At the r2SCAN meta-GGA level, NaCaMgInBr6 in R3 shows a cell volume per atom of 30.9 A^3/atom.
According to PET-OMat-S+D3(BJ) (machine-learned potential), Hg3Zn3Se4Te2 in Cm (at 1 GPa) has a cell volume per atom of 27.3 A^3/atom.